Li4NiPdCu2H12 [R-3m] by r2SCAN -> formation enthalpy -0.20 eV/atom
AlZrTe [P4/nmm] by r²SCAN+rVV10 -> modulus of rigidity 50 GPa, Young's modulus E 127 GPa
AgPb2Ni2V3O12 [I4_1/acd], temperature: 300 by r²SCAN+U -> r2SCAN+U BTE 4ph share of heat-carrying phonon scattering at T = 300 K 16.2 %, mean free path at which the normalized cumulative κ_ph reaches 0.5 at 300 K in r²SCAN+U BTE calculations 7.9 nm
Si11As4 [P-3m1] by r2SCAN -> average volume per atom 22.2 Å³/atom
CdAs4 [P2_1/c] by r²SCAN+rVV10 -> average volume per atom 24.1 Å³/atom
MgNiMnF6 [Pna21], (100) surface by r²SCAN+U -> E_surf 0.80 J/m²
Sr2CrVO6 [Fm-3m] by r²SCAN+U (remark: without LO-TO splitting) -> highest optical phonon frequency at Γ 788 cm^-1
Mg4P6ON12 [I-43m] by first-order quasi-harmonic phonons in HSE06 (with r²SCAN's k-mesh correction) -> vibrationally corrected HSE06 volume V at T = 300 K 11.59 Å³/atom, proportion of the positive thermal expansion contribution cancelled by negative-Grüneisen phonons at 300 K in HSE06 6 %, coefficient of thermal expansion α_a at 300 K calculated with the HSE06 hybrid functional 3.3 ppm/°C, thermal expansion coefficient along the b axis at 300 K (HSE06) 3.3 ppm/°C, coefficient of linear thermal expansion α_c along c at 300 K calculated with the HSE06 hybrid functional 3.3 ppm/°C, CLTE in the direction of lowest expansion (HSE06, 300 K) 3.3 ppm/°C
RbBeAlAsP [Imm2], temperature: 300 by Boltzmann equation in PET-MAD, on a structure that the potential relaxed and DFT didn't -> relative coherence contribution to the lattice thermal conductivity at 300 K (BTE, machine-learned potential) 2.31 %, τ_4ph⁻¹/τ_tot⁻¹ for heat-carrying phonons at T = 300 K (machine-learned potential, Boltzmann equation) 14.6 %, κ-weighted median phonon MFP (MLIP, BTE, 300 K) 14.4 nm, phonon thermal conductivity along a at 300 K from the BTE with MLIP force constants 4.09 W m⁻¹ K⁻¹, bb component of the lattice thermal conductivity tensor at 300 K (BTE with MLIP force constants) 4.75 W m⁻¹ K⁻¹, MLIP-based BTE lattice thermal conductivity along c at 300 K 1.52 W m⁻¹ K⁻¹
AlV3O9 [C2/c] by r²SCAN+U -> magnetic moment 0.00 μB per atom
Fe7Co [Im-3m] by r²SCAN, for the best-conducting or the mean polarisation (remark: above a zero of ε1 at 2.05 eV that is too damped to count) -> ħω_p of the lowest plasmon (most conductive polarisation or polarisation average) 7.08 eV
Ba2IrH5 [I4mm] by r2SCAN -> magnetic moment 0.00 μB per atom